{"formula": "orthorhombic Y4GeTe3", "sg": "Cmmm", "case": "temperature: 1600", "xc": "PET-MAD, by classical dynamics", "average linear CTE (300–1600 K, MD with a universal MLIP) [ppm/K]": 14.1}
{"formula": "MgAl6O10", "sg": "Cm", "case": "temperature: 1600", "xc": "PET-MAD, by classical dynamics", "average linear CTE (300–1600 K, MD with a universal MLIP) [ppm/K]": 9.8}
{"formula": "monoclinic Hf2Co3Ni4", "sg": "C2/m", "case": "temperature: 1600", "xc": "PET-OMat, by classical dynamics", "average linear CTE (300–1600 K, MD with a universal MLIP) [ppm/K]": 13.4}
{"formula": "monoclinic HfZr5N5", "sg": "C2/m", "case": "temperature: 1600", "xc": "PET-MAD, by classical dynamics", "average linear CTE (300–1600 K, MD with a universal MLIP) [ppm/K]": 8.2}